## CaLaAgFeO6 [P1, No. 1]
r²SCAN+U results
number of 4d electrons per silver atom in filled states: 9.1
band center ε_4d − E_VBM of occupied Ag states: -4.32 eV
number of 5d electrons per lanthanum atom in filled states: 1.2
band center ε_5d − E_VBM of occupied La states: -2.98 eV
number of 4f electrons per lanthanum atom in filled states: 0.2
band center ε_4f − E_VBM of occupied La states: -1.94 eV

## TiCl3 [C2/c, No. 15]
r²SCAN+U+rVV10 results
number of 3d electrons per titanium atom in filled states: 2.4
band center ε_3d − E_VBM of occupied Ti states: -2.57 eV
number of 3p electrons per chlorine atom in filled states: 5.4
band center ε_3p − E_VBM of occupied Cl states: -3.26 eV